Computed values

DFT (r2SCAN) predicts that Ti substituting for Cu at the Σ5 (310)[001] symmetric tilt grain boundary in θ-CuAl2 (substituting for Cu on the boundary plane, one solute atom per 0.91 nm²) (remark: not checked against measurements; a lower, rearranged form isn't counted) has an E_seg vs. substitutional solute in bulk CuAl2 (E_seg < 0: segregation favored) of -0.24 eV.